We ran r2SCAN+rVV10 on C10H10N2S6 (P-1) and found that its effective mass of electrons is 1.90 mₑ.
When monoclinic Cl3 Eu5 O10 Se2 (C2/m, #12) is calculated with HSE, the computed bandgap is 2.2 eV.
When triclinic C₁₈H₁₂CuKN₂O₂ (P1̄, #2) is calculated with r2SCAN+rVV10, the cell volume per atom is 10 Å³/atom.
We ran HSE on SrAlCr2O8 (Cm) and found that its size of the largest magnetic moment inside any chromium atomic sphere is 0.71 μ_B.
We ran r²SCAN on Sc2RhCuGa4 (Amm2) and found that its 450 nm reflectance is 48 %, its 550 nm reflectance is 50 %, its 633 nm reflectance is 56 % and its 650 nm reflectance is 56 %.
We ran r2SCAN with spin–orbit coupling on orthorhombic Cu2 Ge1 Se3 (Cmc2₁, #36) and found that its spin-splitting energy ΔE (VB) is 38 meV, its valence-band linear Rashba/Dresselhaus spin-splitting coefficient is 1.4 eV Å, its conduction-band spin splitting is 22 meV and its conduction-band spin-splitting coefficient α is 1.1 eV Å.
We ran r2SCAN+U shifted to the HSE06 gap on monoclinic O8 P2 Sn1 V1 (P2₁/m, #11) and found that its static index of refraction (electronic only) is 1.79, its high-frequency dielectric constant ε∞ is 3.22, its real refractive index (589 nm) is 1.81, its long-wavelength refractive-index anisotropy is 0.067, its 589 nm birefringence is 0.144 and its photon energy at which the direct absorption coefficient reaches 1 μm⁻¹ is 1.65 eV.
We ran r²SCAN on monoclinic Nb1 Ti1 Zn1 (C2/m, #12) and found that its average Bader volume of Ti is 12.7 Å3, its average Bader volume of Nb is 19.2 Å3 and its average Bader volume of Zn is 17.2 Å3.
We ran r2SCAN+rVV10 on RbCaGaTe3 (Cmcm) and found that its average Bader volume of Rb is 29.7 Å3, its average Bader volume of Ca is 14.5 Å3, its average Bader volume of Ga is 17.9 Å3 and its average Bader volume of Te is 49.8 Å3.
When Cs2CeAs2O6 (C2/m) is calculated with r2SCAN+rVV10, the cell volume per atom is 21 Å³/atom.
We ran r²SCAN on orthorhombic Au3 Sr3 Zn2 (Cmcm, #63) and found that its Fermi-level density of states g(EF) in the presence of SOC is 0.51 per eV per atom.
When monoclinic Br2 I4 Tl2 Zr1 (C2/m, #12) is calculated with r2SCAN+rVV10, the Tl 6s electron count per atom (filled states) is 2.0, the VBM-referenced center of mass of the occupied Tl 6s partial DOS is -4.07 eV, the Tl 6p electron count per atom (filled states) is 0.8, the Zr 4d electron count per atom (filled states) is 2.6, the I 5p electron count per atom (filled states) is 5.2 and the VBM-referenced center of mass of the occupied I 5p partial DOS is -1.44 eV.
We ran r2SCAN+rVV10 on trigonal Fr1 K1 Na1 Sb1 (P3̄m1, #164) and found that its effective hole mass parallel to the ab plane is 2.5 mₑ and its mh* along c is 4.3 mₑ.
When monoclinic Ag2 Al1 Zn3 (C2/c, #15) is calculated with r²SCAN, the plasma energy is 7.12 eV, the rms band velocity at the Fermi level is 11.0 ×10⁵ m/s, the resistivity–mean free path product (ρλ) is 11.3 ×10⁻¹⁶ Ω m², the lowest Drude plasma frequency is 6.66 eV, the largest intraband plasma frequency is 7.80 eV and the ρλ product along the best axis is 9.41 ×10⁻¹⁶ Ω m².
When tetragonal Br2 La1 O2 Pr1 (P4mm, #99) is calculated with HSE (remark: 4f levels left out), the computed bandgap is 5.3 eV.
We ran r²SCAN on tetragonal Al8 B1 Ir4 (I4₁/acd, #142) and found that its worst-axis resistivity scaling figure of merit ρ0 × λ is 87.3 ×10⁻¹⁶ Ω m².